First-principles data

## Fe13Ni3 (P4/mmm)
AM05 results
electronic DOS in a window of about ±0.4 eV centered on the Fermi energy: 1.059 states/eV per atom
degree of spin polarisation around E_F: -26.93 %
max. atomic spin moment m_s: 2.490 μ_B